Calculated properties

model SiOCH: methylated a-SiO2, 2.8 Si-CH3 nm⁻², 1.4 OH nm⁻², reaction O-H* + RuCpEt(CO)2 → O-Ru(C5H5)(CO)2* + C2H6 (RuCpEt(CO)2 = dicarbonyl(cyclopentadienyl)(ethyl)ruthenium), surface cell area 1.45 nm² | r2SCAN+rVV10 (remark: one patch of a glass that a learned potential made; the slab may have a lower form) | length of the new Ru-O bond in the product: 2.05 Å
amorphous TiO2 surface with an OH density of 4.1 nm⁻², reaction O-H* + RuCpEt(CO)2 → O-RuEt(CO)2* + CpH (RuCpEt(CO)2 = dicarbonyl(cyclopentadienyl)(ethyl)ruthenium), surface cell area 1.46 nm² | r2SCAN+rVV10 (remark: one patch of a glass that a learned potential made) | length of the new Ru-O bond in the product: 1.94 Å